{"compound": "cubic elemental rhodium", "space_group": "Fm3̄m, No. 225", "system": "intrinsic SF on (111)", "method": "LDA on r²SCAN geometries", "fault energy per unit area [mJ/m²]": 235}
{"compound": "cubic indium monoarsenide", "space_group": "F4̄3m, No. 216", "system": "coherent twin boundary with (111) as the twin plane, a rotation twin", "method": "LDA on r²SCAN geometries", "remark": "not checked against measurements", "fault energy per unit area [mJ/m²]": 17.1}
{"compound": "the I2 stacking fault on (0001) in a random wurtzite Zn0.917Cd0.083O alloy", "system": "without segregation", "method": "PBEsol on r²SCAN geometries", "remark": "the same calculation in r2SCAN missed its lab check", "SFE [mJ/m²]": 55.8}
{"compound": "the intrinsic stacking fault on (111) in a random fcc Ag0.75Zn0.25 alloy", "system": "without segregation", "method": "r2SCAN", "remark": "this method missed its lab check", "SFE [mJ/m²]": 0.7}
{"compound": "deformation-type (intrinsic) stacking fault on (111) in a random fcc Ir₀.₇₅Rh₀.₂₅ alloy", "system": "without segregation", "method": "PBEsol on r²SCAN geometries", "remark": "the same calculation in r2SCAN missed its lab check", "SFE [mJ/m²]": 348}
{"compound": "cubic palladium", "space_group": "Fm3̄m, No. 225", "system": "intrinsic SF on (111), under 3% tensile strain along the plane's normal, counting the work against that constant stress", "method": "LDA on r²SCAN geometries", "remark": "not checked against measurements", "fault energy per unit area [mJ/m²]": 149}
{"compound": "cubic iridium", "space_group": "Fm3̄m, No. 225", "system": "coherent twin boundary with (111) as the twin plane, under 3% tensile strain along the plane's normal, counting the work against that constant stress", "method": "r2SCAN", "remark": "not checked against measurements", "fault energy per unit area [mJ/m²]": 186}
{"compound": "cubic RuGa intermetallic", "space_group": "Pm3̄m, No. 221", "system": "anti-phase boundary on the (112) plane, with a shift of 1/2[11-1], after sliding sideways from the ideal structure", "method": "RPBE on r²SCAN geometries", "remark": "the same calculation in r2SCAN missed its lab check", "fault energy per unit area [mJ/m²]": 501}
{"compound": "cubic boron monophosphide", "space_group": "F4̄3m, No. 216", "system": "anti-phase boundary on the (110) plane", "method": "r2SCAN", "remark": "not checked against measurements", "fault energy per unit area [mJ/m²]": 567}
{"compound": "ZnO", "space_group": "P63mc", "system": "extrinsic stacking fault on (0001)", "method": "PBEsol on r²SCAN geometries", "remark": "not checked against measurements", "fault energy per unit area [mJ/m²]": 80.4}
{"compound": "GaP", "space_group": "F-43m", "system": "intrinsic stacking fault on (111), in a short supercell", "method": "PBEsol on r²SCAN geometries", "remark": "the same calculation in r2SCAN missed its lab check on alloys", "fault energy per unit area [mJ/m²]": 38.6}
{"compound": "cubic zinc monosulfide", "space_group": "F4̄3m, No. 216", "system": "anti-phase boundary on the (110) plane, after sliding sideways from the ideal structure, under 3% tensile strain along the plane's normal, counting the work against that constant stress", "method": "HSE06 on r²SCAN geometries", "remark": "not checked against measurements", "fault energy per unit area [mJ/m²]": 2507}
{"compound": "hexagonal rhenium", "space_group": "P6₃/mmc, No. 194", "system": "four-layer ABC-stacked (cubic) inclusion on (0001), both faces together", "method": "LDA on r²SCAN geometries", "remark": "not checked against measurements", "fault energy per unit area [mJ/m²]": 553}
{"compound": "hexagonal gallium mononitride", "space_group": "P6₃mc, No. 186", "system": "(0001) I2 intrinsic stacking fault, under 2% compressive biaxial strain in the plane", "method": "HSE06 on r²SCAN geometries", "remark": "not checked against measurements", "fault energy per unit area [mJ/m²]": 61.1}
{"compound": "Ni3Si", "space_group": "Pm-3m", "system": "superlattice extrinsic stacking fault on (111), with a shift of 1/3[-1-12] on each of two neighbouring planes", "method": "PBEsol on r²SCAN geometries", "remark": "the same calculation in r2SCAN missed its lab check", "fault energy per unit area [mJ/m²]": 439}
{"compound": "hexagonal indium mononitride", "space_group": "P6₃mc, No. 186", "system": "(0001) I2 intrinsic stacking fault, with 2×10²⁰ free holes per cm³", "method": "HSE06 on r²SCAN geometries", "remark": "not checked against measurements", "fault energy per unit area [mJ/m²]": 99.8}
{"compound": "(0001) I2 stacking fault in random hcp Ru₀.₉₁₇Ta₀.₀₈₃", "system": "without segregation", "method": "RPBE on r²SCAN geometries", "remark": "the same calculation in r2SCAN missed its lab check", "SFE [mJ/m²]": 457}
{"compound": "cubic zinc monoselenide", "space_group": "F4̄3m, No. 216", "system": "intrinsic SF on (111), with 10×10²⁰ free electrons per cm³", "method": "r2SCAN", "remark": "not checked against measurements", "fault energy per unit area [mJ/m²]": 27.3}
{"compound": "GaSb", "space_group": "F-43m", "system": "antiphase boundary on (110), under 3% tensile strain along the plane's normal, counting the work against that constant stress", "method": "PBEsol on r²SCAN geometries", "remark": "not checked against measurements", "fault energy per unit area [mJ/m²]": 166}
{"compound": "hexagonal carborundum", "space_group": "P6₃mc, No. 186", "system": "(4,2) single Shockley-type stacking fault on (0001), 6H polytype, Zhdanov numbers counted towards the Si face, with 10×10²⁰ free electrons per cm³", "method": "r2SCAN", "remark": "not checked against measurements", "fault energy per unit area [mJ/m²]": -24.2}
{"compound": "tetragonal titanium monoaluminide", "space_group": "P4/mmm, No. 123", "system": "coherent twin boundary with (111) as the twin plane, under 2% tensile biaxial strain in the plane", "method": "RPBE on r²SCAN geometries", "remark": "not checked against measurements", "fault energy per unit area [mJ/m²]": 63.7}
{"compound": "MoSi2", "space_group": "I4/mmm", "system": "stacking fault on (110), with a shift of 1/4[1-11]", "method": "LDA on r²SCAN geometries", "remark": "the same calculation in r2SCAN missed its lab check", "fault energy per unit area [mJ/m²]": 293}
{"compound": "hexagonal osmium", "space_group": "P6₃/mmc, No. 194", "system": "(0001) I3 (T2) stacking fault", "method": "LDA on r²SCAN geometries", "remark": "not checked against measurements", "fault energy per unit area [mJ/m²]": 974}
{"compound": "hexagonal zinc metal", "space_group": "P6₃/mmc, No. 194", "system": "(0001) I2 intrinsic stacking fault", "method": "r2SCAN", "remark": "not checked against measurements", "fault energy per unit area [mJ/m²]": 125, "unrelaxed fault energy [mJ/m²]": 144}
{"compound": "Cu", "space_group": "Fm-3m", "system": "coherent twin boundary on (111)", "method": "PBEsol on r²SCAN geometries", "remark": "not checked against measurements", "fault energy per unit area [mJ/m²]": 22.5}
{"compound": "cubic gallium monoarsenide", "space_group": "F4̄3m, No. 216", "system": "coherent twin boundary with (111) as the twin plane, a rotation twin, with 2×10²⁰ free electrons per cm³", "method": "LDA on r²SCAN geometries", "remark": "not checked against measurements", "fault energy per unit area [mJ/m²]": 24.3}
{"compound": "Cu3Au", "space_group": "Pm-3m", "system": "superlattice extrinsic stacking fault on (111), with a shift of 1/3[-1-12] on each of two neighbouring planes", "method": "LDA on r²SCAN geometries", "remark": "the same calculation in r2SCAN missed its lab check", "fault energy per unit area [mJ/m²]": 52.6}
{"compound": "cubic carbon", "space_group": "Fd3̄m, No. 227", "system": "extrinsic-type stacking fault on the (111) plane", "method": "r2SCAN", "remark": "not checked against measurements", "fault energy per unit area [mJ/m²]": 251, "unrelaxed fault energy [mJ/m²]": 304}
{"compound": "hexagonal beryllium monoxide", "space_group": "P6₃mc, No. 186", "system": "I1-type BSF on (0001), under 2% tensile biaxial strain in the plane", "method": "r2SCAN", "remark": "not checked against measurements", "fault energy per unit area [mJ/m²]": 49.0}
{"compound": "(0001) I2 stacking fault in random hcp Ti₀.₈₃₃Al₀.₁₆₇", "system": "without segregation", "method": "RPBE on r²SCAN geometries", "remark": "the same calculation in r2SCAN missed its lab check", "SFE [mJ/m²]": 134}
{"compound": "cubic metallic silver", "space_group": "Fm3̄m, No. 225", "system": "coherent twin boundary with (111) as the twin plane, under 2% compressive biaxial strain in the plane", "method": "r2SCAN", "remark": "not checked against measurements", "fault energy per unit area [mJ/m²]": 8.0}
{"compound": "cubic cadmium(II) telluride", "space_group": "F4̄3m, No. 216", "system": "intrinsic SF on (111)", "method": "HSE06 on r²SCAN geometries", "fault energy per unit area [mJ/m²]": 9.2}